Calculated properties

[PBEsol] Pt₂NiZn [I4/mmm, tetragonal]: N(E) within ~0.4 eV of EF = 0.920 states/eV per atom, spin polarisation near the Fermi level = -37.18 %, maximum spin magnetic moment on a single atom = 0.653 μ_B
[r²SCAN] La₁₄InSn [P4/mmm, tetragonal], neutral lanthanum vacancy defect (Vac(La)) (site 2 of 5), 32-atom cell: N(E) within ~0.4 eV of EF = 1.357 states/eV per atom
[rVV10] Ta3RuSe8 [Cm], I substituting for Se (site 2 of 4), 1 in 16 (remark: doubtful: it relaxed to a cell whose proportions differ from the given one's by over 8%): N(E) within ~0.4 eV of EF = 0.384 states/eV per atom
[LDA] BaLaSi₂ [P2₁/m, monoclinic]: N(E) within ~0.4 eV of EF = 0.695 states/eV per atom